Computed values

Crystal; System; Theory; Remark; Result
Si(100)-(2×1):H with one H on each dimer atom; "etch step F2(g) → F (on a further Si and a further Si) + F (on the site's own Si), with the surface's Si-Si and Si-Si parted (the first reaction of F2 near the Si-Si dimer bond of (*O)(*Si)(*SiH)SiH; O inserted in one of its back bonds), cell area 1.18 nm²"; rev-vdW-DF2//r2SCAN+rVV10; not checked against measurements; energy of the product relative to the separated reactants -5.95 eV
a-SiO2 (4.1 OH/nm²); "reaction [C2F3O2]* + Ru(EtCp)2 → EtCp* + [C2F3O2]Ru(EtCp) (Ru(EtCp)2 = bis(ethylcyclopentadienyl)ruthenium) at a full inhibitor layer of CF3COOH (bound by CF3COOH + OH* → C2O2F3* + H2O; 3.4 per nm²), less one molecule per cell,, supercell area of 1.45 nm²"; rev-vdW-DF2//r2SCAN+rVV10; "not checked against measurements; one patch of a glass that a learned potential made; the separated products may be too high; the slab has a lower form"; overall reaction energy, separated reactants to separated products 2.59 eV
clean m-ZrO2(-111); "etch step *Zr + *OH + HBr(g) → *Zr-Br + H2O(g) (HBr turning OH into H2O; once the site has reacted with 1 HBr), cell area 1.33 nm²"; HSE06-D3(BJ)//r2SCAN+rVV10; "not checked against measurements; other bonds change too"; overall reaction energy at the most favorable site found, separated reactants to separated products -0.61 eV
amorphous Si3N4 film surface with NH2 and NH site densities of 4.3 and 4.3 nm⁻², respectively; "reaction [C4H7O2]* + HfCl4 → Cl* + [C4H7O2]HfCl3 at a full inhibitor layer of butanoic acid (bound by nPrCOOH + NH2* → C4H7O2* + NH3; 4.3 per nm²), less one molecule per cell,, supercell area of 1.16 nm²"; ωB97M-V//r2SCAN+rVV10; "not checked against measurements; its edge-sharing tetrahedra may be unusually reactive; one patch of a glass that a learned potential made; the slab has a lower form"; "E(adsorbed products) − E(separated reactants) -0.92 eV; overall reaction energy, separated reactants to separated products 0.43 eV"
the reaction CCCCC* → CCCC* + C* on Ir(211); -; r2SCAN+rVV10//rev-vdW-DF2; not checked against measurements; surface reaction energy ΔE, each adsorbate in its own cell -0.68 eV
dissociation step *CH3CO → *CH3 + *CO on the (0001) facet of Ru; -; RPBE//rev-vdW-DF2; not checked against measurements; surface reaction energy ΔE, each adsorbate in its own cell -0.65 eV
bare Mo(110) slab; reaction benzotriazole → C6H5N3* (with its ring open), supercell area of 1.12 nm²; RPBE//r2SCAN+rVV10; not checked against measurements; E(adsorbed products) − E(separated reactants) -2.21 eV
bare TiN(100) slab; "reaction [C4H9S]* + ZrCl4 → Cl* + [C4H9S]ZrCl3 at a full inhibitor layer of butanethiol (bound by BuSH → C4H9S* + ½ H2; 5.6 per nm²), supercell area of 1.78 nm²"; rev-vdW-DF2//r2SCAN+rVV10; "not checked against measurements; other bonds change too; the reference layer relaxed to a lower form"; overall reaction energy, separated reactants to separated products 1.80 eV
surface reaction Al(N(CH3)2)Cl(ads) → AlCl(ads) + N(CH3)2(ads) on NiAl(110) with Al/Ni termination; -; optB88-vdW//rev-vdW-DF2; this method puts whole depositions too far uphill; surface reaction energy ΔE, each adsorbate in its own cell 0.90 eV
non-crystalline SiCN hydrogenated to 39 at.% H (cell formula Si36N22C28H54); reaction Si-H + H2 → Si-H + H2 of one molecule with one Si-H bond, for a representative 1.49 Å bond between the Si under attack (bound to 1 H, 1 N, 2 C) and the leaving-group H (bound to 1 Si); rev-vdW-DF2 on r2SCAN+rVV10 geometries; "the same calculation in r2SCAN+rVV10 missed its lab check on reaction energies; the glass is a bond-switching model; an exchange, so it measures only a rearrangement of the glass"; E_products − E_reactants (free molecule and empty glass as reactants, byproduct removed to the gas phase) 0.00 eV
the reaction PtF5* → PtF4* + F* on Si-terminated PtSi(011) (axes b < a < c); -; rev-vdW-DF2; this method puts whole depositions too far uphill; surface reaction energy ΔE, each adsorbate in its own cell -3.00 eV
fluorine transfer from adsorbed SiF2 to the Si-terminated (10-11) surface of hexagonal MoSi2 to form adsorbed SiF; -; RPBE//rev-vdW-DF2; not checked against measurements; surface reaction energy ΔE, each adsorbate in its own cell 0.07 eV
reaction cod* → cyclo[CH2CH2CHCHCH2CHCHCH]* + H* on Rh(211); cod: 1,5-cyclooctadiene; r2SCAN+rVV10//rev-vdW-DF2; "not checked against measurements; the slab's lower magnetic state isn't used"; surface reaction energy ΔE, each adsorbate in its own cell -0.50 eV
amorphous SiBCN with 8 at.% H (Si28B24N54C8H10 model); reaction B-C + H2O → B-OH + H-C of one molecule with one B-C bond, lowest identified by screening such bonds; r2SCAN+rVV10; "this method missed its lab check on reaction energies; the glass is a bond-switching model; this glass's gap and easiest reactions may be those of defects"; reaction energy relative to the gas-phase molecule and the pristine glass (negative = exothermic) -2.55 eV
dissociation of adsorbed Si2H6 into 2 adsorbed SiH3 on the Si-terminated Mo3Si(110) surface; -; rev-vdW-DF2; "not checked against measurements; an adsorbate has partly split"; surface reaction energy ΔE, each adsorbate in its own cell -0.74 eV
surface reaction AlH(CH3)2F_ads → AlH(CH3)2_ads + F_ads on RhAl(110), Al/Rh termination; -; optB88-vdW//rev-vdW-DF2; "this method puts whole depositions too far uphill; a pose with a barely broken bond is lower; a bond is so stretched that an adsorbate may be little more than its pieces"; surface reaction energy ΔE, each adsorbate in its own cell 0.49 eV